DFT results

According to rev-vdW-DF2, *WF2 → *WF + *F over W(110) has a W-F bond length in the transition state (breaking bond) of 2.59 Å, an absolute value of the transition-state imaginary frequency, frozen slab of 108 cm^-1, a net Bader charge of the adsorbate at the transition state of -0.63 e and a ZPE difference between transition state and initial state of -0.02 eV.